DFT (r2SCAN) predicts that ZrBe2 (space group I41/amd, No. 141) has a crystal density of 4.41 g cm⁻³, a signed distance to the hull of all other phases (positive above) of 65 meV per atom, a cohesive energy per atom of 4.57 eV per atom and a total DOS at the Fermi energy of 0.74 per eV per atom. In the lab, ZrBe2 (P6/mmm) shows a density of 4.429 g/cm³ (X-ray density).

r2SCAN+rVV10 predicts that Cd3AsI3 (space group Cm, No. 8) has a crystal density of 5.10 g cm⁻³ and a cohesive energy per atom of 2.12 eV per atom.

DFT (PBE) gives LiBe2BS4 (space group Pc, No. 7) a crystal density of 2.31 g cm⁻³ and a cohesive energy per atom of 4.33 eV per atom.

DFT (r2SCAN) gives YFe8Si4 (space group I4/mmm, No. 139) a crystal density of 6.47 g cm⁻³, a cohesive energy per atom of 4.89 eV per atom and a total DOS at the Fermi energy of 0.49 per eV per atom.

DFT (PBEsol) predicts that La2Ru3Rh (space group R-3m) has a crystal density of 10.34 g cm⁻³ and a total DOS at the Fermi energy of 1.02 per eV per atom.

DFT (r2SCAN) gives LiEuAlH6 (space group F-43m, No. 216) a crystal density of 3.31 g cm⁻³, a signed distance to the hull of all other phases (positive above) of 26 meV per atom and a cohesive energy per atom of 2.77 eV per atom.

r2SCAN+rVV10 predicts that Ag2TeBr4 (space group P-1, No. 2) has a crystal density of 5.43 g cm⁻³, a signed distance to the hull of all other phases (positive above) of 65 meV per atom and a cohesive energy per atom of 2.44 eV per atom.

DFT (r2SCAN) predicts that A-site-ordered perovskite CaCu3V4O12 has a crystal density of 5.43 g cm⁻³, a cohesive energy per atom of 5.53 eV per atom and a total DOS at the Fermi energy of 0.30 per eV per atom.